Calculated properties

With r2SCAN, we obtain for a neutral In vacancy (site 2 of 2) in Ag15In4Bi (space group P4/mmm) (40-atom cell) a DOS within ~0.4 eV of E$_F$ of 0.300 states/eV per atom.
Calculations on InB3P2As2 (space group Amm2) with PBEsol yield a DOS within ~0.4 eV of E$_F$ of 0.079 states/eV per atom, an arithmetic mean of the Voigt and Reuss shear moduli of 56.19 GPa, a Young's modulus (Voigt–Reuss–Hill average) of 143.2 GPa, a VRH Poisson's ratio of 0.275 and a Vickers hardness (empirical model) of 8.484 GPa.
Calculations on a neutral platinum vacancy (VPt) (site 2 of 3) in Pt$_5$Sn (space group Cmmm, #65) (36-atom simulation cell) with r2SCAN+SOC yield a DOS within ~0.4 eV of E$_F$ of 0.705 states/eV per atom.
Calculations on PbSi$_3$ (space group P$\bar{4}$m2, #115) with WC yield a DOS within ~0.4 eV of E$_F$ of 0.086 states/eV per atom.
With HISS, we obtain for a neutral Ti-on-Cr antisite in TiTaCr4 (space group F-43m) (24-atom cell) a DOS within ~0.4 eV of E$_F$ of 0.357 states/eV per atom.
Calculations on Cd substituting for Zn in Y5AgZn2 (space group Fmmm) (1 in 8) with LDA yield a DOS within ~0.4 eV of E$_F$ of 1.208 states/eV per atom.
With HSEsol, we obtain for a phosphorus substitutional on sulfur (PS) in Co$_2$AgS$_4$ (space group I4$_1$/amd, #141) (sublattice concentration 1/16) a DOS within ~0.4 eV of E$_F$ of 0.281 states/eV per atom.
With MGGAC, we obtain for a neutral Ti vacancy in TiV3 (space group Fm-3m) (32-atom cell) a DOS within ~0.4 eV of E$_F$ of 1.563 states/eV per atom.
With LDA, we obtain for a neutral zinc antisite on the scandium site (ZnSc) (next to 3 Sc, 1 Y and 12 Zn) in YSc$_3$Zn$_8$ (space group P3m1, #156) (36-atom simulation cell) a DOS within ~0.4 eV of E$_F$ of 0.738 states/eV per atom.
Calculations on neutral interstitial carbon (C$_{i}$) in MgAg$_2$Sn (space group P4/mmm, #123) (32-atom simulation cell) with PBEsol yield a DOS within ~0.4 eV of E$_F$ of 0.310 states/eV per atom.
With vdW-DF3-opt1, we obtain for neutral interstitial oxygen (O$_{i}$) in TaRh (space group P4/nmm, #129) (32-atom simulation cell) a DOS within ~0.4 eV of E$_F$ of 0.804 states/eV per atom.
Calculations on FePtPdCu (space group I$\bar{4}$m2, #119) with MS-PBEl yield a DOS within ~0.4 eV of E$_F$ of 0.446 states/eV per atom, a spin polarization ratio near the Fermi energy of -34.87 % and a maximum local spin moment of 3.331 Bohr magnetons.
Calculations on a neutral Ni vacancy (site 2 of 2) in PtNi6Ge (space group P-6m2) (24-atom cell) with HISS yield a DOS within ~0.4 eV of E$_F$ of 0.252 states/eV per atom, a spin polarization ratio near the Fermi energy of -11.82 %, a net spin magnetization integrated over the cell of 14.96 Bohr magnetons and a maximum local spin moment of 1.009 Bohr magnetons.
Calculations on a neutral tantalum vacancy (VTa) (next to 4 Ru and 10 Ta) in Ta$_2$Ru (space group Cmcm, #63) (36-atom simulation cell) with HISS yield a DOS within ~0.4 eV of E$_F$ of 0.384 states/eV per atom.
Calculations on MgZr4Cu (space group P4/mmm) with PBEsol yield a DOS within ~0.4 eV of E$_F$ of 0.840 states/eV per atom.
Calculations on Ag$_3$Cu$_3$Sn$_2$ (space group P4mm, #99) with LDA yield a DOS within ~0.4 eV of E$_F$ of 0.284 states/eV per atom.
With PBEsol, we obtain for Sc$_4$Pt$_2$AgCu (space group R$\bar{3}$m, #166) a DOS within ~0.4 eV of E$_F$ of 0.702 states/eV per atom.
With LDA, we obtain for a neutral tin vacancy (VSn) (next to 4 Si) in Sn$_2$Si$_9$C (space group P3m1, #156) (36-atom simulation cell) a DOS within ~0.4 eV of E$_F$ of 0.160 states/eV per atom.
With PBEsol, we obtain for a neutral selenium vacancy (VSe) (4-fold site) in Ta$_2$MnSe$_4$ (space group P$\bar{1}$, #2) (28-atom simulation cell) a DOS within ~0.4 eV of E$_F$ of 0.422 states/eV per atom, a spin polarization ratio near the Fermi energy of -3.04 %, a net spin magnetization integrated over the cell of 0.116 Bohr magnetons and a maximum local spin moment of 3.950 Bohr magnetons.
Calculations on W substituting for Nb in VNb2TaC4 (space group P4/mmm) (1 in 8) with r2SCAN (remark: doubtful: the cells may differ in a second way, such as a distortion that only some of them made, so their differences needn't come from the stated change) yield a DOS within ~0.4 eV of E$_F$ of 0.432 states/eV per atom.
With PBEsol, we obtain for a neutral platinum vacancy (VPt) (6-fold site) in ordered Sr$_{0.5}$Ca$_{0.5}$Pt$_4$B (space group P$\bar{3}$1m, #162) (36-atom simulation cell) a DOS within ~0.4 eV of E$_F$ of 0.484 states/eV per atom.
With rVV10, we obtain for an iron substitutional on platinum (FePt) (next to 6 Se) in ordered SnPtS$_{1.5}$Se$_{2.5}$ (space group P3m1, #156) (sublattice concentration 1/6) a DOS within ~0.4 eV of E$_F$ of 0.267 states/eV per atom, a spin polarization ratio near the Fermi energy of -27.68 %, a net spin magnetization integrated over the cell of 1.745 Bohr magnetons and a maximum local spin moment of 1.596 Bohr magnetons.
Calculations on a neutral hafnium antisite on the niobium site (HfNb) in HfNbRh$_6$ (space group P4/mmm, #123) (32-atom simulation cell) with HSE06 yield a DOS within ~0.4 eV of E$_F$ of 0.473 states/eV per atom.
With PBEsol, we obtain for a neutral calcium vacancy (VCa) in Ca$_2$RhIn$_8$ (space group P4/mmm, #123) (33-atom simulation cell) a DOS within ~0.4 eV of E$_F$ of 0.419 states/eV per atom.